Calculated properties

Within DFT (PBEsol), SrCoCuGa2 (P4/mmm) is found to have a formation energy from the elements of -0.18 eV/atom.
Within WC, LiS (P6$_3$/mmc) (remark: doubtful: it includes the strain energy of another functional's geometry) is found to have a formation energy from the elements of -0.98 eV/atom.
Within DFT (PBEsol), Co$_3$Sc$_2$Sn$_2$ (R3m) is found to have a formation energy from the elements of -0.50 eV/atom.
PtSiTa (P$\bar{6}$2m) was studied in vdW-DF-cx (remark: doubtful: it includes the strain energy of another functional's geometry), where its formation energy from the elements equals -0.67 eV/atom.
Within MS1, CoFeSn$_2$Zr$_2$ (P42$_1$2) (remark: doubtful) is found to have a formation energy from the elements of -0.43 eV/atom.
NbRu5Si4 (P4/mmm) was studied in DFT (r2SCAN), where its formation energy from the elements equals -0.61 eV/atom.
Within PET-OMat-S (machine-learned potential), Co$_2$Fe$_3$Mn$_3$Pd$_2$ (P4mm) is found to have a formation energy from the elements of 0.00 eV/atom.
BaO$_6$Ti$_2$Tl (Cm) was studied in DFT (r2SCAN), where its formation energy from the elements equals -2.69 eV/atom.
As measured, NiTi (CsCl type, Pm-3m) has a formation enthalpy of -15.9 kcal/mol (298 K). NiTi (R$\bar{3}$m) was studied in RPA@r2SCAN, where its formation energy from the elements equals -0.05 eV/atom.
Within DFT (r2SCAN), AgCdF3 (Pm-3m, No. 221) is found to have a formation energy from the elements of -1.76 eV/atom.
MoSe$_8$Sn$_3$ (P3m1) was studied in MS1 (remark: doubtful: it includes the strain energy of another functional's geometry), where its formation energy from the elements equals -0.26 eV/atom.
Within PET-OMAD-S+D3(BJ) (machine-learned potential), C$_3$H$_9$IPb (P2$_1$/m) is found to have a formation energy from the elements of -0.09 eV/atom.
Within MACE-MPA-0 (machine-learned potential), Hg$_2$PbSeTe$_2$ (I4/mmm) is found to have a formation energy from the elements of -0.19 eV/atom.
Within hybrid DFT (HSE06), CrNiPd$_6$ (P4/mmm) (remark: not the ground state; doubtful) is found to have a formation energy from the elements of -0.17 eV/atom.
Within DFT (r2SCAN), Pb$_5$Se$_4$Te$_4$Zn$_3$ (Cm) is found to have a formation energy from the elements of -0.47 eV/atom.
KNi$_2$Te$_2$ (I4/mmm) was studied in DFT (PBEsol), where its formation energy from the elements equals -0.38 eV/atom.